Simulation summary

When WRu3 (space group No. 187) (at 600 K) is calculated with r2SCAN (remark: metallic, and in good metals electrons carry most of the heat; by r2SCAN, their part is 40 W/(m K) at 300 K; the lattice part leaves out scattering by electrons, so may be too high), the lattice thermal conductivity (a) is 11 W/(m K), the lattice thermal conductivity (b) is 11 W/(m K) and the lattice thermal conductivity (c) is 4.8 W/(m K).
We ran r2SCAN on Na2Pd3O4 (space group No. 71) (at 600 K) and found that its lattice thermal conductivity is 8.8 W/(m K), its isotopically pure lattice thermal conductivity is 8.9 W/(m K), its lattice thermal conductivity in 100 nm grains is 6.8 W/(m K), its lattice thermal diffusivity is 2.7 mm²/s, its isochoric heat capacity is 3.21 MJ/(m³ K) and its heat capacity weighted anharmonic linewidth percent of frequency is 2.4.
We ran r2SCAN+rVV10 on Rb2PbThSe4 (space group P2/m) (at 300 K) and found that its lattice thermal conductivity is 1.4 W/(m K), its isotopically pure lattice thermal conductivity is 1.4 W/(m K), its lattice thermal conductivity in 100 nm grains is 1.1 W/(m K), its lattice thermal diffusivity is 1.1 mm²/s, its isochoric heat capacity is 1.23 MJ/(m³ K) and its heat capacity weighted anharmonic linewidth percent of frequency is 2.8.
When Cs3Ta(O2)4 (cesium tetraperoxotantalate) (space group No. 121) (at 300 K) is calculated with r2SCAN, the lattice thermal conductivity is 0.72 W/(m K), the isotopically pure lattice thermal conductivity is 0.72 W/(m K), the lattice thermal conductivity in 100 nm grains is 0.66 W/(m K), the lattice thermal diffusivity is 0.41 mm²/s, the isochoric heat capacity is 1.75 MJ/(m³ K) and the heat capacity weighted anharmonic linewidth percent of frequency is 6.8.
When Dy2W3O12 (dysprosium tungstate) (space group No. 15) (at 300 K) is calculated with r2SCAN, the lattice thermal conductivity is 1.9 W/(m K), the isotopically pure lattice thermal conductivity is 1.9 W/(m K), the lattice thermal conductivity in 100 nm grains is 1.6 W/(m K), the lattice thermal diffusivity is 0.82 mm²/s, the isochoric heat capacity is 2.29 MJ/(m³ K) and the heat capacity weighted anharmonic linewidth percent of frequency is 2.7.
When LaYbO3 (lanthanum ytterbium oxide) (space group No. 62) (at 300 K) is calculated with r2SCAN, the lattice thermal conductivity (a) is 3.0 W/(m K), the lattice thermal conductivity (b) is 2.9 W/(m K) and the lattice thermal conductivity (c) is 2.9 W/(m K).
When Y2FeAlO6 (space group No. 14) (at 300 K) is calculated with r2SCAN+U, the lattice thermal conductivity (a) is 7.6 W/(m K), the lattice thermal conductivity (b) is 6.9 W/(m K) and the lattice thermal conductivity (c) is 7.9 W/(m K).
When D019 Mn3Ga (space group P63/mmc) (at 600 K) is calculated with r2SCAN (remark: metallic, and in good metals electrons carry most of the heat; the lattice part leaves out scattering by electrons, so may be too high), the lattice thermal conductivity (a) is 5.1 W/(m K), the lattice thermal conductivity (b) is 5.1 W/(m K) and the lattice thermal conductivity (c) is 7.3 W/(m K).
When chalcopyrite BeSnAs2 (space group No. 122) (at 300 K) is calculated with r2SCAN, the lattice thermal conductivity (a) is 27 W/(m K), the lattice thermal conductivity (b) is 27 W/(m K) and the lattice thermal conductivity (c) is 24 W/(m K).
We ran r2SCAN+rVV10 on HfTe3 (space group P21/m) (at 600 K) (remark: metallic, and in good metals electrons carry most of the heat; by r2SCAN, their part is 6.1 W/(m K) at 300 K; the lattice part leaves out scattering by electrons, so may be too high) and found that its lattice thermal conductivity is 1.8 W/(m K), its isotopically pure lattice thermal conductivity is 1.8 W/(m K), its lattice thermal conductivity in 100 nm grains is 1.5 W/(m K), its lattice thermal diffusivity is 1.3 mm²/s, its isochoric heat capacity is 1.41 MJ/(m³ K) and its heat capacity weighted anharmonic linewidth percent of frequency is 3.3.
When HfZr2Se6 (space group P-3m1) (at 600 K) is calculated with r2SCAN+rVV10, the lattice thermal conductivity (a) is 4.8 W/(m K), the lattice thermal conductivity (b) is 4.8 W/(m K) and the lattice thermal conductivity (c) is 0.60 W/(m K).
We ran r2SCAN on Mg2HfZrN4 (space group P2/m) (at 300 K) and found that its lattice thermal conductivity (a) is 9.6 W/(m K), its lattice thermal conductivity (b) is 15 W/(m K) and its lattice thermal conductivity (c) is 13 W/(m K).
When Gd2ZrO5 (space group No. 63) (at 300 K) is calculated with r2SCAN, the lattice thermal conductivity (a) is 9.8 W/(m K), the lattice thermal conductivity (b) is 6.5 W/(m K) and the lattice thermal conductivity (c) is 11 W/(m K).
When SnTeSe4 (space group C2/m) (at 600 K) is calculated with r2SCAN+rVV10, the lattice thermal conductivity (a) is 0.64 W/(m K), the lattice thermal conductivity (b) is 2.7 W/(m K) and the lattice thermal conductivity (c) is 2.5 W/(m K).
We ran r2SCAN on Y2CuInS4 (space group No. 63) (at 300 K) and found that its lattice thermal conductivity (a) is 1.4 W/(m K), its lattice thermal conductivity (b) is 0.71 W/(m K) and its lattice thermal conductivity (c) is 1.1 W/(m K).
When VSiF6 (space group R-3) (at 300 K) is calculated with r2SCAN+U, the lattice thermal conductivity (a) is 7.9 W/(m K), the lattice thermal conductivity (b) is 7.9 W/(m K) and the lattice thermal conductivity (c) is 10 W/(m K).